Calculated properties

We ran HSE06+D3(BJ) on interstitially incorporated H close to where an amorphous HfO2 film meets a single layer of MoS2 (distance to interface 1 = 4.3 Å, in a-HfO2, local coordination 1 Hf + 1 O at q = +1, 2 Hf at q = -1) (remark: one site in one model; one charge is only metastable; this method missed its lab check; includes rebonding) and found that its vertical level above valence band of monolayer MoS2 (charge 0 to +1) is 0.04 eV, its relaxation energy after the vertical transition from charge 0 to +1 is 4.77 eV and its ΔQ (+1/0) is 6.4 amu^½ Å.